Calculated properties

crystal	case	functional	remark	Fermi level position above the Si0.5Ge0.5 VBM where the stable charge state changes between 0 and -1 [eV]
interstitial H near the interface of pseudomorphic Si0.5Ge0.5 on Si(001)	8.1 Å into the Si0.5Ge0.5 from interface 1, bonded to 1 Ge + 1 Si at charge +1, bonded to 1 Si at charge -1	TASK	one site in one model; one charge is only metastable; the same calculation in HSE06 missed its lab check	-0.16